compound & symmetry & system & theory & density of states within about 0.4 eV of the Fermi level [states/eV per atom] \\
\hline
orthorhombic SrZrCu$_{10}$ & Pmmm & neutral H at an interstitial site (H$_{i}$), 24-atom simulation cell & HISS & 0.334 \\